DFT results

According to DFT-PBEsol, La4N2Se3(1 0 0) surface [Pnnm, No. 58] (14.4 Å film) (remark: doubtful: it includes the strain energy of another functional's geometry) has a specific surface energy of 1.07 J/m^2.

According to optB88-vdW, α-GeTe(11-20) surface (10.4 Å film) (remark: doubtful: it includes the strain energy of another functional's geometry) has a specific surface energy of 0.45 J/m^2.